Calculated properties

* C2FeY2 (No. 62): r²SCAN+rVV10 D_calc 5.59 g/cm^3, formation energy with respect to competing phases 77 meV atom⁻¹, energy of cohesion 6.11 eV atom⁻¹, total DOS at the Fermi energy 0.31 per eV per atom
* dolomite-type BaTi(BO3)2 (R-3): r2SCAN D_calc 4.18 g/cm^3, formation energy with respect to competing phases -13 meV atom⁻¹, energy of cohesion 6.64 eV atom⁻¹
* In3AsO7 (Cmcm): r²SCAN+rVV10 D_calc 7.12 g/cm^3, formation energy with respect to competing phases 17 meV atom⁻¹, energy of cohesion 4.55 eV atom⁻¹
* Bi2Sr (No. 11): r²SCAN+rVV10 D_calc 8.28 g/cm^3, formation energy with respect to competing phases -13 meV atom⁻¹, energy of cohesion 3.07 eV atom⁻¹, total DOS at the Fermi energy 0.23 per eV per atom
* BGe2V5 (No. 140): r2SCAN D_calc 6.88 g/cm^3, formation energy with respect to competing phases 49 meV atom⁻¹, energy of cohesion 5.16 eV atom⁻¹, total DOS at the Fermi energy 0.54 per eV per atom
* AlO32Sn15 (No. 69): B3LYP D_calc 6.59 g/cm^3, formation energy with respect to competing phases 45 meV atom⁻¹
* Au2TiAl (Fm-3m): PBEsol D_calc 12.01 g/cm^3, formation energy with respect to competing phases 21 meV atom⁻¹, total DOS at the Fermi energy 0.54 per eV per atom
* Ba2O9Zr5 (No. 123): r2SCAN D_calc 6.14 g/cm^3, formation energy with respect to competing phases 114 meV atom⁻¹, energy of cohesion 6.85 eV atom⁻¹, total DOS at the Fermi energy 0.22 per eV per atom
* Se4Y2Zn spinel: r2SCAN D_calc 4.93 g/cm^3, formation energy with respect to competing phases 49 meV atom⁻¹, energy of cohesion 4.60 eV atom⁻¹
* Ca2GaNPb (No. 11): r2SCAN D_calc 5.64 g/cm^3, formation energy with respect to competing phases 28 meV atom⁻¹, energy of cohesion 3.68 eV atom⁻¹, total DOS at the Fermi energy 0.18 per eV per atom
* Mo3C2 (R-3c): PBEsol D_calc 9.02 g/cm^3, formation energy with respect to competing phases 65 meV atom⁻¹, total DOS at the Fermi energy 0.76 per eV per atom
* Mg2SiSe4 (Pnma): r2SCAN D_calc 3.99 g/cm^3, formation energy with respect to competing phases -19 meV atom⁻¹, energy of cohesion 3.69 eV atom⁻¹